Computed values

According to r²SCAN, interstitial hydrogen in amorphous indium gallium zinc oxide (In:Ga:Zn = 1:3:2) (remark: a learned potential made the glass; not checked against measurements; leaves out levels buried in the valence band; some of its traps are shallow in r2SCAN, and may ionise in a larger cell) has a standard deviation over sites of the filled Kohn-Sham defect level (charge -1, as a hydroxyl beside two trapped electrons) of 0.39 eV.
According to DD-PBE0, O-vacancy defect in an a-In-Zn-O film composition of In:Zn = 5:1 (atomic) (remark: a learned potential made the glass; may be too deep; leaves out levels buried in the valence band; some of its traps are shallow in r2SCAN, and may ionise in a larger cell) has a standard deviation over sites of the filled Kohn-Sham defect level (charge 0) of 0.38 eV.